{"formula": "(001) Mg4La3 surface", "sg": "I4/mmm", "case": "16.5 Å thick film", "xc": "r2SCAN", "surface energy γ [J m-2]": 0.8}
{"formula": "Zn6S5Se", "sg": "C222", "xc": "HSE06", "B_0 [GPa]": 73}
{"formula": "(100) BaGa2Si2 surface", "sg": "Cmcm", "case": "4.3 Å thick film", "xc": "r2SCAN", "remark": "doubtful", "DOS within ~0.2 eV of E_F [states/eV per atom]": 0.528}
{"formula": "iron monoaluminide (FeAl)", "sg": "Imma", "case": "(001) facet, 4.1 Å thick film", "xc": "r2SCAN", "DOS within ~0.2 eV of E_F [states/eV per atom]": 0.564, "electron spin polarization in an energy window around E_F [%]": -39.25, "largest on-site spin moment [μ_B]": 2.751}